Relaxed structures from a DFT study of interstitial Ag in B4C (Cm)

They can include metastable forms and reference structures, such as a clean host or a free molecule. Learned potentials proposed many of the starting structures, and made any amorphous part.

A periodic cell (AgB252C63, charge -2, net moment 1 μB), relaxed in r2SCAN with forces of up to 0.15 eV/Å left:
316
Lattice="1.4589 0 13.2618 -10.6971 -8.391 -4.4211 10.6971 -8.391 4.4211" pbc="T T T"
B -10.69 -8.386 -4.417
B -8.31 -9.294 -3.078
B -8.302 -7.496 -3.079
B -5.379 -9.763 -2.14
B -5.382 -7.007 -2.137
B -4.511 -11.186 -1.609
B -8.867 -8.391 -1.635
B -4.507 -5.582 -1.622
B -6.301 -11.177 -1.512
B -6.303 -5.589 -1.51
C -5.24 -8.381 -1.313
B -2.176 -11.136 -0.872
B -2.214 -5.577 -0.852
B -6.583 -8.404 -0.837
C -3.504 -11.107 -0.363
C -7.927 -8.382 -0.348
C -3.551 -5.568 -0.335
C -2.522 -13.919 -0.031
B -4.362 -8.364 0.003
C -2.628 -8.361 -0.01
C -2.647 -2.767 -0.014
B 0.895 -15.347 0.52
B 0.91 -12.618 0.514
B -3.334 -12.443 0.523
B -3.483 -9.786 0.527
B -7.878 -9.739 0.515
B 0.89 -9.747 0.514
B -7.872 -7.036 0.524
B 0.872 -7.018 0.519
B -3.492 -6.927 0.53
B -3.502 -4.208 0.529
B 0.879 -4.158 0.526
B 0.876 -1.436 0.524
B -1.899 -14.844 1.349
B -1.865 -13.047 1.333
B 2.404 -12.076 1.336
B 2.395 -10.279 1.342
B -6.366 -10.227 1.324
B -1.977 -9.267 1.349
B -6.364 -6.493 1.346
B 2.383 -6.489 1.35
B -1.993 -3.674 1.349
B -0.532 -15.864 1.436
B -0.5 -12.086 1.423
B -0.556 -10.283 1.418
B -4.934 -9.267 1.43
B -4.934 -7.461 1.434
B -1.984 -7.464 1.352
B -0.568 -6.482 1.43
B -0.57 -4.673 1.433
B 2.389 -4.694 1.356
B -2.002 -1.869 1.354
B -0.566 -0.896 1.437
B 0.971 -15.361 2.268
B 0.979 -12.607 2.261
B 5.313 -12.551 2.285
B -3.255 -12.452 2.275
B -7.801 -9.753 2.269
B -3.411 -9.772 2.28
B 0.939 -9.776 2.253
B 5.31 -9.794 2.298
B -7.799 -7.024 2.273
B 0.941 -7.01 2.264
B -3.423 -6.941 2.275
B -3.43 -4.195 2.276
B 0.949 -4.177 2.278
B 0.948 -1.422 2.273
B 5.282 -6.914 2.376
B 5.283 -4.251 2.361
B -2.41 -13.92 2.798
B 1.83 -11.194 2.776
B -2.55 -8.364 2.799
B 6.163 -8.36 2.842
B 1.86 -5.598 2.807
B -2.556 -2.773 2.799
B 0.039 -11.191 2.901
B -4.345 -8.366 2.905
B 4.34 -8.395 2.928
B 0.029 -5.596 2.908
C 0.994 -8.413 3.048
C 1.112 -13.985 3.079
C 5.44 -11.176 3.114
C -3.23 -11.12 3.121
C -7.674 -8.385 3.104
C -3.307 -5.568 3.096
C 1.076 -2.792 3.096
C 5.388 -5.565 3.262
B -4.596 -11.175 3.537
B -0.21 -13.973 3.598
B 4.096 -11.186 3.588
B -9.016 -8.401 3.578
B -0.323 -8.387 3.571
B 8.472 -8.358 3.596
B -4.646 -5.584 3.579
B -0.261 -2.803 3.586
C -1.53 -13.974 4.128
C -5.931 -11.171 4.056
C 2.75 -11.241 4.069
C -1.641 -8.386 4.117
C 7.138 -8.335 4.121
C 2.699 -5.656 4.13
C -5.984 -5.595 4.087
C -1.603 -2.792 4.088
B 4.22 -5.777 4.296
B 1.95 -13.999 4.423
C 3.681 -13.99 4.404
C -0.699 -11.201 4.415
B 6.316 -11.164 4.43
B 1.789 -8.47 4.407
C 3.518 -8.51 4.371
B -6.801 -8.394 4.42
C -5.069 -8.382 4.4
B -2.451 -5.58 4.425
C -0.714 -5.601 4.411
B 6.503 -5.475 4.395
B 1.958 -2.793 4.413
C 3.685 -2.761 4.375
B -2.416 -11.172 4.454
B 2.811 -12.573 4.947
B 2.734 -9.899 4.926
B -5.914 -9.827 4.938
B -5.94 -6.955 4.949
B 2.478 -7.003 4.947
B 2.815 -4.242 4.921
B -1.549 -12.623 4.974
B -1.569 -9.75 4.975
B 7.178 -9.711 4.965
B -1.614 -7.022 4.961
B 7.276 -6.941 4.968
B -1.557 -4.159 4.954
B 3.937 -7.682 5.708
B 4.401 -3.605 5.717
B -0.037 -15.895 5.778
B 4.326 -13.084 5.77
B -0.058 -12.11 5.796
B -0.089 -10.341 5.78
B 1.285 -9.409 5.846
B 4.227 -9.376 5.769
B -7.37 -9.309 5.847
B -4.42 -9.287 5.775
B -4.441 -7.485 5.768
B -0.129 -6.527 5.794
C 4.575 -6.333 5.753
B -3.02 -4.67 5.85
B -0.042 -4.708 5.791
B -0.042 -0.908 5.775
B 1.381 -14.91 5.856
B 1.37 -13.096 5.862
B -2.988 -12.094 5.879
B 5.75 -12.083 5.86
B -3.004 -10.284 5.88
B 5.722 -10.269 5.862
B 1.175 -7.626 5.868
B -7.378 -7.49 5.851
B -3.047 -6.483 5.853
B 6.035 -6.198 5.918
B 5.972 -4.47 5.855
B 1.402 -3.709 5.858
B 1.385 -1.891 5.854
B 2.984 -4.179 6.622
B -1.493 -12.619 6.721
B 2.883 -12.592 6.699
B 2.799 -9.904 6.7
B -5.856 -9.818 6.694
B -1.498 -9.774 6.719
B 7.256 -9.729 6.708
B 2.629 -7.15 6.685
B -5.868 -6.968 6.697
B -1.555 -7.013 6.706
B 7.376 -6.934 6.714
B -1.503 -4.169 6.693
B 3.65 -5.727 6.98
B 3.768 -13.995 7.213
B -0.627 -11.201 7.236
B 3.62 -8.481 7.203
B -4.993 -8.389 7.217
B -0.672 -5.6 7.243
B 3.799 -2.765 7.182
B 1.968 -14.005 7.323
B 6.344 -11.169 7.331
B 1.831 -8.51 7.334
B -6.784 -8.397 7.321
B 10.734 -8.386 7.327
B -2.454 -5.582 7.317
B 2.002 -2.81 7.316
B -2.413 -11.198 7.352
B 6.564 -5.462 7.37
C -1.368 -13.994 7.544
C 2.998 -11.253 7.543
C -5.725 -11.193 7.526
C -1.386 -8.398 7.538
C 7.395 -8.333 7.53
C -5.719 -5.587 7.518
C -1.364 -2.794 7.528
B 6.023 -8.362 7.943
B 1.656 -11.193 8.005
B -2.724 -8.396 8.009
Ag 2.027 -5.604 8.264
C 4.682 -8.409 8.44
C 0.321 -11.194 8.519
C -4.057 -8.387 8.517
C 0.034 -5.603 8.611
B 4.137 -5.625 8.697
C 1.248 -13.994 8.815
C -3.132 -11.197 8.844
B 3.889 -11.195 8.841
C 5.621 -11.182 8.817
C 1.177 -8.456 8.828
C -7.499 -8.395 8.814
C 10.006 -8.387 8.825
B -4.862 -5.587 8.85
C -3.142 -5.582 8.824
C 5.781 -5.549 8.836
C 1.242 -2.782 8.811
B -0.491 -13.989 8.861
B -4.859 -11.199 8.861
B -0.531 -8.41 8.875
B 8.266 -8.376 8.855
B -0.495 -2.783 8.853
B 4.763 -9.746 9.346
B 4.839 -7.059 9.348
B 4.836 -4.146 9.35
B 0.383 -15.424 9.377
B -3.993 -12.634 9.418
B 0.39 -12.555 9.368
B 4.767 -12.621 9.369
B -3.994 -9.755 9.377
B 0.352 -9.844 9.391
B 9.142 -9.821 9.373
B -3.994 -7.023 9.377
B 9.16 -6.954 9.385
B 0.29 -6.941 9.376
B 0.299 -4.26 9.374
B -3.994 -4.147 9.375
B 0.39 -1.357 9.371
B 1.882 -7.495 10.146
B 1.904 -14.891 10.179
B 1.913 -13.089 10.172
B -2.495 -12.107 10.234
B 6.272 -12.07 10.182
B -2.493 -10.303 10.206
B 6.271 -10.27 10.182
B 1.876 -9.3 10.184
B -2.489 -6.492 10.203
B 3.375 -6.519 10.212
B 6.324 -6.5 10.204
B -2.49 -4.679 10.199
B 3.367 -4.688 10.208
B 6.314 -4.683 10.217
B 1.887 -3.707 10.154
B 1.896 -1.898 10.184
B -1.053 -14.885 10.306
B -1.046 -13.073 10.296
B 3.329 -12.094 10.275
B -5.433 -10.282 10.279
B 3.316 -10.274 10.266
B -1.079 -9.323 10.31
B 7.701 -9.29 10.282
B -1.088 -7.511 10.313
B 7.725 -7.479 10.3
B -5.434 -6.496 10.28
B -1.08 -3.669 10.302
B -1.06 -1.86 10.294
B 0.475 -15.403 11.122
B 0.493 -12.56 11.106
B 4.845 -12.601 11.116
B 0.457 -9.82 11.133
B 4.836 -9.751 11.109
B 9.211 -9.813 11.124
B 0.454 -6.974 11.114
B 4.87 -7.02 11.102
B 9.23 -6.973 11.134
B 0.45 -4.209 11.117
B 4.856 -4.171 11.105
B 0.464 -1.363 11.124
B 1.37 -13.983 11.618
B 5.714 -11.172 11.632
B 1.34 -8.386 11.625
B 10.096 -8.397 11.644
B 5.731 -5.595 11.64
B 1.341 -2.798 11.628
B -0.401 -13.966 11.748
B 3.924 -11.177 11.739
B 3.923 -5.595 11.709
B -0.459 -8.394 11.764
B 8.301 -8.385 11.77
B -0.46 -2.775 11.757
C 0.63 -11.201 11.938
C 4.981 -8.382 11.949
C 0.584 -5.592 11.935
B 3.639 -13.982 12.414
B 7.993 -11.179 12.426
B 3.635 -8.369 12.42
B 3.63 -2.809 12.424
B 7.987 -5.598 12.455
C 2.304 -13.985 12.919
C 6.656 -11.173 12.934
C 2.292 -8.383 12.914
C 11.042 -8.388 12.933
C 2.289 -2.796 12.921
C 6.649 -5.589 12.955
C 3.217 -11.179 13.231
C 3.189 -5.591 13.221
B 1.491 -11.188 13.254
B 5.844 -8.371 13.285
C 7.571 -8.372 13.273
B 1.456 -5.584 13.256
B 6.713 -9.809 13.807
B 6.698 -6.93 13.846
B 8.21 -9.261 14.646
B 5.265 -13.07 14.701
B 5.265 -9.285 14.701
B 5.256 -7.466 14.723
B 8.194 -7.457 14.668
B 5.263 -3.709 14.723
C 11.279 -8.383 16.376

A periodic cell (AgB96C24, charge -3), relaxed in r2SCAN with forces of up to 0.59 eV/Å left:
121
Lattice="-4.8622 0 8.8409 -8.7521 -5.594 -0.0004 8.7521 -5.594 0.0004" pbc="T T T"
B -4.397 -8.388 0.041
B -0.035 -5.603 0.017
C -2.703 -2.845 0.039
B 4.352 -8.363 0.082
B 0.908 -9.762 0.492
B -3.508 -6.958 0.542
B 0.853 -7.026 0.535
B 0.832 -4.163 0.536
B 0.913 -1.468 0.501
B 5.103 -6.877 0.617
B 5.108 -4.298 0.59
B -3.536 -4.223 0.583
B -0.567 -10.305 1.339
B -2.049 -9.324 1.34
B -2.018 -7.501 1.368
B -6.347 -6.504 1.353
B 2.351 -6.491 1.383
B -6.359 -4.695 1.365
B 2.346 -4.68 1.378
B -2.04 -3.693 1.406
B -2.054 -1.884 1.359
B -0.558 -0.926 1.37
B -4.944 -7.463 1.466
B 3.745 -7.504 1.517
B -0.604 -6.505 1.451
B -0.617 -4.692 1.457
B -4.972 -3.709 1.487
B 3.751 -3.661 1.492
B 0.926 -9.787 2.222
B 0.945 -1.436 2.242
B -3.438 -6.962 2.292
B 0.914 -7.015 2.279
B -3.469 -4.212 2.325
B 0.901 -4.18 2.291
B 5.255 -6.926 2.38
B 5.25 -4.25 2.356
B -2.58 -8.404 2.799
B -8.713 -5.596 2.844
B -6.94 -5.61 2.76
B 1.823 -5.593 2.822
B -2.598 -2.766 2.834
B -4.373 -8.375 2.914
B -0.007 -5.594 2.924
C 1.002 -8.432 3.043
B -4.424 -2.815 2.95
C -3.334 -5.595 3.127
C 1.033 -2.793 3.102
C 5.358 -5.57 3.266
B -0.322 -8.348 3.533
B -4.687 -5.61 3.571
B -0.304 -2.768 3.599
C -1.625 -8.316 4.089
C 2.667 -5.653 4.14
C -6.035 -5.628 4.064
C -1.635 -2.753 4.125
B 4.188 -5.774 4.296
B -2.286 -11.087 4.396
B 1.791 -8.465 4.408
C -5.09 -8.357 4.375
B -2.472 -5.564 4.44
C -0.745 -5.568 4.427
C -9.381 -5.55 4.36
C -5.237 -2.909 4.379
B 1.929 -2.806 4.416
B -5.965 -6.966 4.934
B -6.016 -4.292 4.924
B 2.789 -4.247 4.925
B -1.44 -9.664 4.952
B -1.621 -6.991 4.973
B 2.469 -7.003 4.953
B -1.59 -4.127 4.979
B -1.511 -1.368 4.971
B -4.382 -9.216 5.721
B -4.463 -7.447 5.744
B -8.748 -4.724 5.748
B -4.827 -2.08 5.711
B -8.751 -6.494 5.784
B -0.146 -6.499 5.814
B -0.076 -4.695 5.809
B -7.424 -3.792 5.849
B -4.531 -3.762 5.768
C -4.196 -0.733 5.751
B -2.819 -10.082 5.863
B 1.169 -7.612 5.875
B -7.372 -7.501 5.862
B -3.062 -6.465 5.862
B -3.064 -4.664 5.858
B 1.376 -3.71 5.866
B -2.743 -0.62 5.917
B -5.793 -9.791 6.622
B -1.357 -9.67 6.709
B 2.626 -7.135 6.686
B -10.174 -6.957 6.722
B -5.879 -6.985 6.693
B -1.566 -6.974 6.726
B -5.945 -4.295 6.703
B -1.538 -4.142 6.716
B 3.638 -5.736 7.004
B -4.979 -8.373 7.182
B -9.272 -5.548 7.231
B -5.136 -2.879 7.207
B -6.768 -8.42 7.331
B -2.491 -5.563 7.329
B -0.706 -5.572 7.293
B -10.986 -5.479 7.372
B -6.915 -2.901 7.363
C -5.751 -5.645 7.531
C -1.386 -2.749 7.548
C -1.325 -8.338 7.566
B -2.685 -8.376 7.985
B -7.073 -5.587 8.032
B -2.749 -2.794 7.97
Ag 1.905 -5.585 8.126
C -4.026 -8.375 8.486
C -4.094 -2.828 8.457
C -8.393 -5.573 8.563
B -13.411 -5.64 8.665
C -0.064 -5.592 8.685
C -7.52 -8.378 8.839
C -11.757 -5.564 8.832
C -3.174 -5.582 8.835

A periodic cell (AgB252C63, charge -3), relaxed in r2SCAN:
316
Lattice="1.4589 0 13.2618 -10.6971 -8.391 -4.4211 10.6971 -8.391 4.4211" pbc="T T T"
B -8.323 -7.526 -3.054
B -8.34 -9.338 -3.033
B -5.374 -9.775 -2.158
B -5.375 -7.022 -2.145
B -4.493 -11.194 -1.642
B -8.895 -8.43 -1.606
B -4.497 -5.597 -1.632
B -6.292 -11.199 -1.523
B -6.298 -5.602 -1.506
C -5.252 -8.405 -1.333
B -2.205 -11.183 -0.844
B -6.59 -8.394 -0.84
B -2.192 -5.592 -0.847
C -3.547 -11.2 -0.353
C -7.925 -8.388 -0.329
C -3.539 -5.591 -0.35
C -2.674 -2.761 -0.06
C -2.631 -13.987 -0.025
B 0.002 -11.198 0.009
B -4.376 -8.412 -0.019
C -2.639 -8.413 -0.047
B 0.001 -0.018 0.023
B 0.871 -15.367 0.545
B -3.497 -12.552 0.517
B 0.871 -12.638 0.535
B -7.872 -9.753 0.525
B -3.5 -9.84 0.511
B 0.874 -9.767 0.534
B 0.941 -7.062 0.459
B -7.872 -7.03 0.541
B -3.488 -6.977 0.499
B -3.527 -4.212 0.494
B 0.932 -4.159 0.515
B 0.857 -1.466 0.563
B -0.529 -4.619 1.217
B -2.004 -3.635 1.246
B -1.985 -14.887 1.348
B -1.99 -13.087 1.342
B -6.364 -10.293 1.335
B 2.378 -10.297 1.349
B -1.988 -9.313 1.335
B -1.964 -7.527 1.322
B 2.464 -6.508 1.258
B 2.429 -4.697 1.319
B -2.015 -1.871 1.338
B -0.57 -15.887 1.449
B -0.569 -12.104 1.438
B 2.379 -12.102 1.353
B -0.567 -10.291 1.44
B -4.943 -9.319 1.413
B -4.948 -7.514 1.405
B -0.475 -6.562 1.376
B -6.352 -6.497 1.357
B -0.585 -0.921 1.454
B 1.104 -7.145 2.17
B -3.456 -7.008 2.223
B -3.515 -4.185 2.22
B 0.942 -15.386 2.292
B -3.431 -12.563 2.265
B 0.944 -12.623 2.283
B 5.314 -12.567 2.276
B -7.786 -9.755 2.278
B -3.432 -9.82 2.26
B 0.944 -9.777 2.297
B 5.324 -9.808 2.256
B -7.789 -7.01 2.291
B 5.342 -6.97 2.255
B 0.99 -4.223 2.292
B 5.339 -4.224 2.259
B 0.881 -1.503 2.347
B 1.967 -5.638 2.732
B -2.555 -13.98 2.787
B 1.819 -11.202 2.792
B -2.532 -8.413 2.787
B 6.205 -8.388 2.774
B -2.584 -2.744 2.791
B 0.021 -11.188 2.907
B -4.35 -8.4 2.885
B 4.409 -8.389 2.889
C -3.518 -5.618 2.928
Ag -1.436 -5.085 3.019
C 1.079 -14.003 3.111
C -3.298 -11.196 3.093
C 5.43 -11.178 3.078
C -7.662 -8.386 3.112
C 1.071 -8.448 3.087
B 0.369 -5.924 3.055
C 5.485 -5.598 3.076
C 0.952 -2.886 3.191
B -0.265 -13.982 3.579
B -4.637 -11.178 3.574
B 4.095 -11.186 3.579
B -9.011 -8.396 3.567
B 8.49 -8.397 3.577
B 4.163 -5.593 3.601
B -0.21 -7.98 3.8
B -4.548 -5.557 3.89
B -0.347 -3.227 3.966
C -1.606 -13.973 4.076
C -5.975 -11.181 4.08
C 2.763 -11.196 4.092
C -1.652 -8.437 4.087
C 7.147 -8.376 4.066
C 2.834 -5.603 4.1
C -1.723 -2.688 4.124
C -5.994 -5.583 4.153
B 1.948 -13.99 4.434
C 3.682 -13.989 4.409
B -2.429 -11.193 4.423
C -0.695 -11.185 4.398
B 6.297 -11.165 4.395
B -6.802 -8.388 4.437
C -5.074 -8.389 4.405
B 1.953 -8.399 4.399
C 3.689 -8.399 4.387
C -0.171 -6.548 4.374
B 6.337 -5.596 4.41
B 1.929 -2.805 4.428
C 3.672 -2.8 4.392
B -2.851 -5.579 4.535
B -1.553 -12.618 4.944
B 2.822 -9.823 4.945
B -1.574 -9.745 4.921
B 7.175 -9.732 4.927
B -1.699 -7.012 4.865
B 7.209 -7.026 4.939
B 2.82 -12.554 4.956
B -5.932 -9.826 4.952
B 2.858 -6.978 4.951
B -5.95 -6.947 4.982
B 2.805 -4.228 4.954
B -1.681 -4.04 5.019
B -0.048 -15.864 5.77
B 4.333 -13.085 5.771
B -0.044 -12.082 5.765
B 5.718 -12.062 5.818
B -0.049 -10.275 5.758
B 5.737 -10.266 5.825
B -4.428 -9.301 5.776
B 4.34 -9.301 5.752
B -4.437 -7.514 5.81
B 4.374 -7.516 5.757
B 5.769 -6.507 5.84
B 5.751 -4.687 5.84
B -0.11 -4.494 5.831
B 4.322 -3.699 5.761
B -0.054 -0.881 5.767
B 1.383 -14.888 5.868
B 1.38 -13.078 5.864
B -3 -12.101 5.851
B -3 -10.288 5.856
B -7.378 -9.309 5.865
B 1.386 -9.281 5.861
B -7.383 -7.497 5.878
B -3.032 -6.527 5.916
B 0.126 -6.329 5.896
B -3.108 -4.628 5.917
B 1.368 -3.638 5.917
B 1.393 -1.854 5.866
B 1.46 -7.449 5.974
B -1.481 -12.604 6.693
B 2.904 -12.569 6.706
B -5.865 -9.824 6.703
B -1.483 -9.756 6.681
B 2.908 -9.818 6.696
B 7.241 -9.746 6.68
B -5.873 -6.981 6.723
B -1.467 -6.98 6.673
B 3.002 -6.983 6.698
B 7.272 -7.009 6.689
B 2.896 -4.228 6.696
B -1.542 -4.105 6.748
B 3.81 -13.984 7.243
B -0.609 -11.18 7.204
B -4.998 -8.407 7.234
B 3.825 -8.413 7.205
B -0.689 -5.529 7.24
B 3.778 -2.797 7.209
B 1.992 -13.984 7.336
B -2.402 -11.181 7.318
B 6.316 -11.177 7.309
B 2.034 -8.408 7.344
B 10.707 -8.417 7.346
B -2.471 -5.561 7.338
B 6.34 -5.591 7.309
B 1.995 -2.779 7.341
B -6.79 -8.412 7.351
C -1.335 -13.97 7.527
C -5.723 -11.203 7.516
C 3.024 -11.192 7.524
C -1.343 -8.382 7.507
C 7.397 -8.374 7.515
C -5.75 -5.592 7.538
C 2.968 -5.612 7.487
B 1.482 -5.76 7.557
C -1.374 -2.714 7.567
B 1.676 -11.18 7.98
B 6.065 -8.393 8.01
B -2.687 -8.347 7.961
C 0.342 -11.192 8.497
C -4.024 -8.392 8.502
C 4.733 -8.397 8.518
C 0.328 -5.589 8.479
B -0.47 -13.983 8.846
C 1.263 -13.985 8.827
B -4.85 -11.193 8.833
C -3.119 -11.185 8.808
C 5.599 -11.178 8.832
C -7.512 -8.419 8.847
B -0.479 -8.392 8.822
C 1.267 -8.391 8.814
C 9.993 -8.373 8.831
C -3.153 -5.59 8.829
B 3.809 -5.589 8.818
C 5.598 -5.589 8.791
B -0.475 -2.782 8.847
C 1.258 -2.793 8.82
B 3.874 -11.182 8.86
B 8.256 -8.358 8.852
B -4.88 -5.602 8.858
B -3.97 -12.626 9.35
B 4.751 -7.014 9.346
B 0.386 -6.941 9.332
B 0.408 -4.249 9.335
B 4.752 -4.165 9.343
B 0.401 -15.421 9.37
B 4.718 -12.619 9.406
B 0.396 -12.548 9.369
B -3.983 -9.751 9.359
B 0.391 -9.826 9.355
B 9.115 -9.774 9.371
B 4.756 -9.75 9.379
B -3.996 -7.034 9.37
B 9.14 -6.934 9.368
B -4.011 -4.164 9.375
B 0.398 -1.355 9.37
B 1.903 -14.887 10.199
B 1.896 -13.082 10.2
B -2.468 -12.088 10.175
B 6.219 -12.047 10.237
B -2.474 -10.29 10.175
B 6.254 -10.265 10.212
B 1.888 -9.287 10.178
B 1.891 -7.49 10.173
B -2.483 -6.495 10.182
B 6.266 -6.477 10.165
B -2.487 -4.693 10.184
B 6.268 -4.691 10.166
B 1.895 -3.697 10.179
B 1.897 -1.899 10.192
B -1.045 -14.896 10.273
B -1.048 -13.078 10.274
B 3.296 -12.074 10.299
B -5.431 -10.295 10.272
B 3.302 -10.264 10.284
B -1.053 -9.303 10.258
B 7.683 -9.26 10.295
B -1.054 -7.486 10.254
B 7.691 -7.449 10.277
B -5.44 -6.522 10.288
B 3.31 -6.501 10.26
B 3.311 -4.68 10.259
B -1.049 -3.706 10.259
B -1.044 -1.884 10.275
B 0.465 -15.411 11.122
B 0.461 -12.565 11.12
B 4.805 -12.593 11.142
B 0.458 -9.818 11.104
B 9.205 -9.774 11.123
B 4.813 -9.749 11.127
B 0.456 -6.974 11.087
B 4.84 -7.006 11.091
B 9.214 -6.944 11.117
B 0.46 -4.224 11.099
B 4.838 -4.172 11.092
B 0.467 -1.375 11.119
B 1.336 -13.99 11.642
B 1.331 -8.398 11.614
B 10.087 -8.368 11.634
B 5.714 -5.589 11.609
B 1.334 -2.803 11.634
B -0.456 -13.987 11.746
B 5.673 -11.166 11.661
B -0.462 -8.399 11.726
B 8.294 -8.364 11.745
B 3.929 -5.588 11.713
B -0.466 -2.791 11.732
B 3.891 -11.174 11.765
C 0.595 -11.191 11.942
C 4.984 -8.367 11.933
C 0.603 -5.61 11.914
B 3.61 -13.995 12.44
B 7.981 -11.209 12.415
B 3.636 -8.413 12.384
B 8.011 -5.584 12.393
B 3.631 -2.791 12.405
C 2.273 -14.005 12.94
C 6.639 -11.197 12.932
C 2.3 -8.435 12.882
C 11.045 -8.384 12.922
C 6.672 -5.594 12.898
C 2.297 -2.792 12.915
B 5.86 -8.39 13.245
C 7.588 -8.391 13.229
B 1.504 -5.625 13.216
C 3.249 -5.608 13.195
C 3.187 -11.199 13.25
B 6.716 -9.832 13.777
B 6.737 -6.957 13.766
B 8.229 -9.294 14.596
B 8.234 -7.495 14.594
B 5.253 -13.092 14.71
B 5.272 -9.297 14.679
B 5.309 -7.485 14.66
B 5.291 -3.714 14.678
C 11.295 -8.394 16.375
